Relaxed structures from a DFT study of Na on Zn's site at the perfect screw dislocation in ZnSe (F-43m)

They can include metastable forms and reference structures, such as a clean host or a free molecule. Learned potentials proposed many of the starting structures, and made any amorphous part.

The defect in the dipole's cell (NaSe288Zn287, charge -1), relaxed in r2SCAN:
576
Lattice="21.2817 -19.6264 2.0022 20.5827 19.6264 -2.0039 0 0 16.0278" pbc="T T T"
Zn 30.073 10.234 -0.96
Se 13.783 9.342 -0.82
Se 27.749 9.463 -0.751
Zn 13.811 6.889 -0.692
Se 16.1 12.609 -0.662
Se 20.765 9.387 -0.593
Zn 16.11 10.154 -0.65
Zn 23.069 10.227 -0.588
Zn 25.368 13.514 -0.623
Se 18.463 6.096 -0.52
Se 25.427 6.176 -0.542
Zn 20.773 6.939 -0.485
Se 23.061 12.685 -0.542
Zn 18.411 13.442 -0.533
Zn 25.423 3.738 -0.36
Se 18.384 15.901 -0.413
Zn 20.682 16.738 -0.364
Se 23.151 2.85 -0.282
Zn 18.488 3.649 -0.337
Se 20.6 19.192 -0.101
Se 20.958 -0.437 0.061
Zn 16.349 0.353 0.056
Zn 23.237 0.419 0.056
Se 14.087 -0.509 0.154
Se 27.826 -0.381 0.155
Zn 21.037 -2.881 0.327
Se 5.655 2.917 0.311
Se 25.709 -3.65 0.43
Zn 35.905 3.592 0.437
Zn 14.108 -2.928 0.537
Zn 28.037 -2.856 0.541
Se 33.608 2.726 0.648
Zn 7.925 3.794 0.586
Se 7.954 6.221 0.714
Se 30.395 -6.937 0.802
Zn 11.806 -6.169 0.908
Se 11.803 -3.732 0.932
Zn 31.243 6.939 0.908
Se 10.267 9.389 0.944
Se 32.727 -3.73 1.026
Se 31.235 9.394 1.013
Zn 32.735 -6.169 1.054
Zn 10.303 6.935 1.057
Zn 12.594 10.172 1.141
Se 9.473 -6.937 1.16
Se 12.679 2.727 1.315
Se 14.97 6.053 1.344
Se 28.899 6.226 1.255
Zn 26.579 10.273 1.269
Zn 14.94 13.416 1.34
Zn 7.096 -2.861 1.429
Zn 35.036 -2.932 1.421
Zn 28.862 3.8 1.385
Se 17.271 9.354 1.363
Se 24.289 9.434 1.38
Zn 19.607 10.17 1.422
Se 26.562 12.727 1.353
Se 4.77 -3.649 1.538
Zn 14.984 3.591 1.528
Se 21.961 6.094 1.502
Zn 17.287 6.904 1.471
Zn 24.24 6.988 1.459
Se 19.571 12.64 1.464
Zn 21.876 13.47 1.484
Se 21.859 15.935 1.619
Se 19.673 2.824 1.697
Se 26.596 2.918 1.661
Zn 21.971 3.664 1.698
Se 35.01 -0.508 1.796
Se 6.884 -0.383 1.82
Zn 2.291 0.43 1.91
Zn 37.269 0.359 1.895
Zn 19.791 0.391 2.038
Se 17.517 -0.477 2.081
Se 24.399 -0.403 2.097
Zn 12.793 0.291 2.062
Zn 26.652 0.499 2.106
Se 20.016 -16.795 2.271
Zn 22.305 -15.938 2.261
Zn 8.986 0.627 2.254
Zn 4.479 3.74 2.327
Se 22.283 -13.488 2.443
Se 22.215 -3.688 2.352
Zn 17.569 -2.918 2.362
Zn 24.519 -2.851 2.399
Se 37.115 2.793 2.385
Zn 17.625 -12.732 2.51
Zn 24.584 -12.638 2.505
Zn 19.931 -9.434 2.534
Se 19.93 -6.982 2.51
Zn 22.235 -6.14 2.498
Se 15.277 -3.763 2.532
Se 15.316 -13.569 2.628
Se 17.625 -10.277 2.605
Se 24.584 -10.188 2.562
Se 26.904 -6.902 2.614
Zn 15.285 -6.204 2.634
Se 29.239 -3.634 2.601
Se 9.131 3 2.614
Zn 26.897 -9.354 2.687
Se 31.707 -0.454 2.747
Zn 32.455 3.629 2.748
Zn 12.978 -9.452 2.81
Zn 29.235 -6.098 2.771
Se 12.971 -7.005 2.882
Se 32.41 6.088 2.864
Zn 10.651 -2.855 2.964
Zn 31.585 -2.855 3.006
Se 33.895 -7.004 3.083
Se 11.459 6.078 3.106
Zn 30.06 10.234 3.053
Zn 8.301 -6.096 3.203
Se 10.782 -0.456 3.212
Zn 11.515 3.622 3.221
Se 13.722 9.33 3.162
Zn 13.793 6.879 3.312
Zn 27.71 7.027 3.277
Se 20.855 9.334 3.296
Se 27.733 9.469 3.267
Zn 16.042 10.135 3.341
Se 16.106 12.603 3.34
Se 36.201 -3.759 3.429
Se 8.309 -3.631 3.372
Se 30.074 3.007 3.363
Zn 23.082 10.218 3.383
Zn 25.366 13.518 3.382
Se 18.464 6.091 3.489
Se 25.412 6.188 3.47
Zn 20.785 6.942 3.483
Se 23.068 12.688 3.468
Zn 18.412 13.489 3.473
Zn 3.576 -2.856 3.578
Zn 38.486 -2.891 3.587
Se 16.19 2.774 3.583
Zn 25.415 3.749 3.649
Se 18.372 15.951 3.571
Zn 20.679 16.751 3.643
Zn 29.928 0.634 3.733
Se 23.14 2.866 3.735
Zn 18.484 3.651 3.667
Se 3.457 -0.398 3.881
Se 38.437 -0.446 3.875
Zn 33.724 0.286 3.894
Zn 40.717 0.396 3.93
Zn 5.711 0.494 3.874
Se 20.602 19.208 3.905
Se 20.956 -0.435 4.069
Zn 16.348 0.346 4.062
Zn 23.232 0.433 4.067
Se 23.48 -16.753 4.243
Se 14.085 -0.515 4.162
Se 27.825 -0.38 4.159
Zn 18.828 -15.984 4.304
Zn 21.037 -2.879 4.335
Se 5.654 2.918 4.319
Se 18.742 -3.73 4.377
Se 25.709 -3.648 4.435
Zn 35.908 3.589 4.444
Se 18.805 -13.53 4.491
Se 25.756 -13.443 4.509
Zn 21.108 -12.685 4.456
Se 21.105 -10.232 4.533
Se 23.413 -6.936 4.513
Zn 18.758 -6.178 4.511
Zn 14.107 -2.932 4.544
Zn 28.037 -2.855 4.546
Zn 16.456 -9.466 4.623
Zn 23.412 -9.389 4.558
Se 16.454 -7.017 4.628
Zn 25.725 -6.104 4.594
Zn 7.924 3.795 4.595
Zn 14.152 -12.738 4.665
Zn 28.06 -12.606 4.701
Se 28.063 -10.163 4.71
Se 33.609 2.725 4.654
Se 7.953 6.221 4.723
Se 14.142 -10.284 4.785
Se 30.399 -6.941 4.811
Zn 30.399 -9.396 4.924
Zn 11.803 -6.17 4.916
Se 11.801 -3.733 4.941
Zn 31.24 6.938 4.915
Se 32.734 -3.736 5.036
Se 10.276 9.388 4.962
Se 31.234 9.393 5.019
Zn 32.742 -6.177 5.064
Zn 10.303 6.934 5.066
Se 9.471 -6.937 5.168
Zn 12.615 10.163 5.168
Se 12.656 2.703 5.321
Se 14.919 5.998 5.347
Se 28.896 6.226 5.26
Se 17.049 9.261 5.342
Zn 26.544 10.272 5.291
Zn 14.951 13.407 5.339
Zn 7.103 -2.858 5.435
Zn 35.045 -2.937 5.432
Zn 28.86 3.8 5.39
Se 24.245 9.448 5.416
Se 26.558 12.728 5.362
Se 4.78 -3.642 5.544
Zn 14.96 3.553 5.532
Se 21.934 6.137 5.533
Zn 17.222 6.871 5.458
Zn 24.223 7.002 5.474
Na 19.552 10.178 5.472
Se 19.584 12.852 5.47
Zn 21.881 13.536 5.477
Se 21.891 15.995 5.624
Se 19.673 2.83 5.704
Se 26.593 2.92 5.665
Zn 21.961 3.702 5.714
Se 35.014 -0.512 5.805
Se 6.89 -0.378 5.826
Zn 2.294 0.44 5.917
Zn 37.274 0.354 5.909
Zn 19.791 0.397 6.045
Se 17.518 -0.474 6.09
Se 24.399 -0.402 6.101
Zn 12.783 0.278 6.069
Zn 26.652 0.501 6.111
Se 20.016 -16.787 6.276
Zn 22.306 -15.933 6.267
Zn 8.99 0.634 6.262
Zn 4.481 3.745 6.335
Se 22.283 -13.483 6.449
Se 22.215 -3.688 6.358
Zn 17.569 -2.915 6.37
Zn 24.519 -2.85 6.405
Se 37.117 2.789 6.393
Zn 17.625 -12.733 6.516
Zn 24.584 -12.636 6.511
Zn 19.931 -9.435 6.54
Se 19.931 -6.982 6.516
Zn 22.236 -6.139 6.504
Se 15.277 -3.762 6.54
Se 15.316 -13.571 6.634
Se 17.625 -10.277 6.611
Se 24.584 -10.186 6.568
Se 26.904 -6.901 6.62
Zn 15.284 -6.203 6.642
Se 29.24 -3.634 6.606
Se 9.134 3.006 6.623
Zn 26.896 -9.352 6.693
Zn 12.977 -9.452 6.816
Zn 29.236 -6.098 6.776
Se 31.71 -0.456 6.754
Zn 32.455 3.627 6.754
Se 12.97 -7.005 6.889
Se 32.41 6.087 6.87
Zn 10.647 -2.858 6.974
Zn 31.587 -2.857 7.011
Se 33.902 -7.012 7.095
Se 11.462 6.081 7.118
Zn 30.061 10.234 7.057
Zn 8.296 -6.098 7.211
Se 10.776 -0.46 7.229
Zn 11.52 3.626 7.229
Se 13.729 9.335 7.221
Zn 13.797 6.886 7.314
Zn 27.711 7.026 7.284
Se 27.735 9.469 7.272
Zn 16.063 10.136 7.341
Se 36.211 -3.767 7.442
Se 8.307 -3.633 7.381
Se 30.075 3.005 7.367
Se 16.109 12.602 7.355
Zn 25.365 13.52 7.39
Se 18.463 6.092 7.48
Se 25.412 6.187 7.474
Zn 23.094 10.22 7.469
Se 23.067 12.69 7.462
Zn 18.414 13.498 7.461
Zn 38.503 -2.91 7.609
Zn 3.602 -2.822 7.581
Se 16.19 2.774 7.59
Zn 20.791 6.924 7.569
Se 20.877 9.317 7.623
Se 18.376 15.95 7.626
Zn 20.684 16.754 7.644
Zn 29.93 0.632 7.738
Se 23.139 2.867 7.739
Zn 18.484 3.654 7.674
Zn 25.413 3.748 7.655
Se 38.442 -0.458 7.89
Se 3.471 -0.372 7.888
Zn 33.726 0.285 7.901
Zn 40.719 0.395 7.938
Zn 5.725 0.509 7.881
Se 20.605 19.209 7.916
Se 20.956 -0.434 8.075
Zn 16.347 0.348 8.071
Zn 23.232 0.433 8.07
Se 14.085 -0.513 8.168
Se 27.825 -0.38 8.164
Se 23.481 -16.744 8.25
Zn 18.829 -15.983 8.313
Zn 21.037 -2.878 8.341
Se 5.66 2.929 8.327
Se 18.741 -3.729 8.384
Se 25.709 -3.648 8.44
Se 18.806 -13.53 8.498
Se 25.756 -13.439 8.517
Zn 21.108 -12.684 8.464
Se 21.105 -10.231 8.539
Se 23.413 -6.936 8.519
Zn 18.758 -6.177 8.518
Zn 35.91 3.587 8.451
Zn 16.457 -9.466 8.629
Zn 23.412 -9.388 8.564
Se 16.455 -7.017 8.635
Zn 25.726 -6.104 8.6
Zn 14.107 -2.93 8.552
Zn 28.038 -2.856 8.551
Zn 7.929 3.802 8.604
Zn 14.153 -12.739 8.671
Zn 28.06 -12.604 8.709
Se 28.061 -10.161 8.718
Se 33.61 2.724 8.66
Se 7.955 6.227 8.732
Se 14.143 -10.285 8.791
Se 30.398 -6.94 8.817
Zn 30.397 -9.395 8.932
Zn 11.804 -6.17 8.923
Se 11.803 -3.733 8.949
Zn 31.243 6.938 8.92
Se 32.734 -3.736 9.041
Se 10.266 9.391 8.977
Se 31.236 9.393 9.024
Zn 32.741 -6.177 9.067
Zn 10.305 6.938 9.075
Se 9.472 -6.937 9.175
Zn 12.594 10.173 9.19
Se 12.68 2.728 9.329
Se 28.899 6.224 9.264
Zn 26.587 10.278 9.31
Zn 14.942 13.414 9.335
Zn 7.103 -2.855 9.445
Zn 35.045 -2.937 9.435
Zn 28.863 3.797 9.396
Se 14.972 6.055 9.351
Se 17.279 9.356 9.365
Se 26.564 12.732 9.368
Zn 14.986 3.593 9.535
Zn 17.291 6.906 9.457
Zn 24.245 6.99 9.488
Se 24.3 9.436 9.456
Zn 19.615 10.174 9.471
Se 19.573 12.643 9.467
Zn 21.878 13.474 9.472
Se 4.78 -3.64 9.552
Se 21.965 6.094 9.575
Se 21.861 15.938 9.626
Se 19.674 2.826 9.712
Se 26.596 2.917 9.67
Zn 21.974 3.664 9.739
Se 35.016 -0.512 9.812
Se 6.893 -0.374 9.834
Zn 2.297 0.441 9.925
Zn 37.276 0.352 9.916
Se 17.517 -0.474 10.098
Se 24.399 -0.403 10.107
Zn 12.796 0.294 10.076
Zn 19.791 0.393 10.052
Zn 26.653 0.497 10.117
Se 20.017 -16.787 10.285
Zn 22.306 -15.932 10.276
Zn 8.995 0.637 10.268
Zn 4.483 3.746 10.343
Se 22.215 -3.688 10.365
Zn 17.569 -2.916 10.377
Zn 24.519 -2.851 10.41
Se 37.118 2.787 10.401
Se 22.283 -13.483 10.457
Zn 17.625 -12.733 10.523
Zn 24.584 -12.635 10.52
Zn 19.931 -9.434 10.547
Se 19.93 -6.982 10.523
Zn 22.236 -6.139 10.51
Se 15.277 -3.761 10.547
Se 15.317 -13.573 10.641
Se 17.625 -10.278 10.617
Se 24.584 -10.185 10.576
Se 26.904 -6.901 10.627
Zn 15.285 -6.203 10.649
Se 29.239 -3.634 10.612
Se 9.142 3.01 10.63
Zn 26.896 -9.352 10.701
Zn 12.979 -9.452 10.822
Zn 29.235 -6.097 10.782
Se 31.71 -0.456 10.758
Zn 32.457 3.626 10.76
Se 12.972 -7.005 10.896
Se 32.413 6.086 10.875
Zn 10.653 -2.851 10.98
Zn 31.586 -2.856 11.014
Se 33.894 -7.005 11.106
Se 11.478 6.09 11.123
Zn 30.076 10.236 11.068
Zn 8.304 -6.092 11.218
Se 10.787 -0.452 11.23
Zn 11.528 3.633 11.236
Se 13.785 9.343 11.205
Zn 13.813 6.89 11.322
Zn 27.725 7.022 11.293
Se 27.754 9.465 11.291
Zn 16.114 10.154 11.35
Se 8.312 -3.627 11.389
Se 30.077 3.002 11.374
Zn 23.072 10.229 11.435
Se 16.101 12.609 11.358
Zn 25.37 13.517 11.394
Se 36.203 -3.763 11.452
Se 18.464 6.097 11.494
Se 25.429 6.177 11.488
Zn 20.774 6.94 11.537
Se 20.769 9.388 11.494
Se 23.062 12.687 11.472
Zn 18.413 13.443 11.467
Zn 3.578 -2.853 11.585
Zn 38.489 -2.895 11.632
Se 16.194 2.785 11.596
Se 18.385 15.9 11.611
Zn 20.683 16.739 11.65
Zn 29.933 0.629 11.749
Zn 18.49 3.65 11.68
Zn 25.425 3.739 11.666
Se 23.152 2.853 11.76
Se 38.439 -0.451 11.907
Se 3.461 -0.396 11.894
Zn 33.726 0.286 11.906
Zn 40.72 0.394 11.947
Zn 5.716 0.497 11.887
Se 20.601 19.193 11.92
Se 20.958 -0.436 12.083
Zn 16.35 0.355 12.077
Zn 23.238 0.421 12.084
Se 14.089 -0.508 12.176
Se 27.827 -0.382 12.17
Se 23.483 -16.743 12.259
Zn 18.829 -15.984 12.32
Zn 21.037 -2.88 12.349
Se 5.66 2.921 12.333
Se 18.742 -3.729 12.391
Se 25.709 -3.65 12.446
Se 18.805 -13.531 12.506
Se 25.757 -13.438 12.525
Zn 21.107 -12.685 12.472
Se 21.104 -10.232 12.547
Se 23.412 -6.937 12.526
Zn 18.759 -6.177 12.525
Zn 35.91 3.586 12.458
Zn 16.459 -9.466 12.636
Zn 23.41 -9.389 12.571
Se 16.455 -7.017 12.642
Zn 25.725 -6.106 12.606
Zn 14.109 -2.926 12.558
Zn 28.037 -2.857 12.557
Zn 7.93 3.799 12.609
Zn 14.155 -12.739 12.677
Zn 28.061 -12.602 12.718
Se 28.058 -10.159 12.728
Se 33.61 2.725 12.668
Se 7.962 6.226 12.737
Se 14.146 -10.285 12.797
Se 30.395 -6.937 12.826
Zn 30.392 -9.391 12.945
Zn 11.806 -6.167 12.93
Zn 31.249 6.937 12.927
Se 11.805 -3.73 12.955
Se 32.727 -3.731 13.05
Se 10.289 9.395 12.974
Se 31.247 9.392 13.032
Zn 32.735 -6.169 13.076
Zn 10.312 6.94 13.08
Se 9.475 -6.935 13.183
Zn 12.626 10.172 13.179
Se 12.681 2.73 13.337
Se 28.908 6.22 13.273
Zn 26.561 10.272 13.304
Zn 35.037 -2.934 13.443
Zn 28.869 3.794 13.403
Se 14.972 6.055 13.362
Se 17.27 9.351 13.38
Se 24.256 9.435 13.431
Se 26.557 12.726 13.375
Zn 14.938 13.417 13.352
Zn 7.098 -2.858 13.451
Zn 14.987 3.591 13.546
Zn 17.288 6.897 13.479
Zn 24.246 6.986 13.487
Zn 19.582 10.19 13.46
Se 19.574 12.647 13.48
Zn 21.882 13.475 13.492
Se 4.772 -3.646 13.557
Se 21.95 6.128 13.551
Se 21.86 15.935 13.636
Se 19.676 2.832 13.719
Se 26.603 2.911 13.68
Zn 21.969 3.686 13.732
Se 35.011 -0.51 13.821
Se 6.888 -0.378 13.841
Zn 2.293 0.43 13.929
Zn 37.27 0.355 13.93
Se 17.519 -0.47 14.104
Se 24.405 -0.413 14.116
Zn 12.794 0.294 14.083
Zn 19.794 0.396 14.059
Zn 26.657 0.492 14.126
Se 20.017 -16.789 14.293
Zn 22.306 -15.934 14.283
Zn 8.989 0.634 14.276
Zn 4.481 3.74 14.347
Se 22.216 -3.69 14.372
Zn 17.57 -2.913 14.384
Zn 24.521 -2.859 14.419
Se 37.116 2.789 14.411
Se 22.283 -13.484 14.465
Zn 17.625 -12.734 14.531
Zn 24.583 -12.636 14.527
Se 19.931 -6.983 14.53
Zn 22.236 -6.141 14.518
Se 15.317 -13.573 14.648
Se 17.625 -10.278 14.625
Se 24.58 -10.186 14.583
Zn 19.931 -9.436 14.555
Se 26.901 -6.9 14.635
Se 15.279 -3.759 14.553
Se 29.235 -3.632 14.62
Se 9.14 3.007 14.636
Zn 26.89 -9.351 14.709
Zn 15.287 -6.201 14.655
Zn 12.987 -9.45 14.829
Zn 29.231 -6.094 14.791
Se 31.704 -0.451 14.763
Zn 32.456 3.629 14.768
Se 12.974 -7.004 14.902
Se 32.413 6.087 14.886
Zn 10.649 -2.853 14.986
Zn 31.58 -2.851 15.024
Se 33.897 -7.005 15.109
Se 11.477 6.089 15.13
Zn 8.3 -6.097 15.224
Se 10.783 -0.454 15.235
Zn 11.526 3.631 15.244
Zn 27.723 7.02 15.295
Se 8.306 -3.632 15.394
Se 30.077 3.007 15.386
Se 36.203 -3.762 15.455
Zn 3.578 -2.856 15.595
Zn 38.498 -2.92 15.624
Se 16.193 2.784 15.605
Zn 29.929 0.634 15.759
Se 38.441 -0.469 15.905
Se 3.457 -0.4 15.901
Zn 33.719 0.288 15.913
Zn 5.712 0.494 15.894
Zn 40.717 0.386 15.952
Se 23.481 -16.753 16.264
Zn 18.828 -15.985 16.328
Se 18.742 -3.73 16.397
Se 18.805 -13.532 16.514
Se 25.757 -13.443 16.53
Zn 21.107 -12.685 16.479
Se 23.412 -6.937 16.535
Zn 18.759 -6.178 16.532
Se 21.104 -10.233 16.555
Zn 16.459 -9.466 16.644
Zn 23.41 -9.389 16.58
Se 16.455 -7.017 16.648
Zn 25.725 -6.106 16.616
Zn 14.155 -12.737 16.684
Zn 28.061 -12.605 16.721
Se 28.06 -10.161 16.729
Se 14.146 -10.283 16.807
Zn 30.394 -9.392 16.938
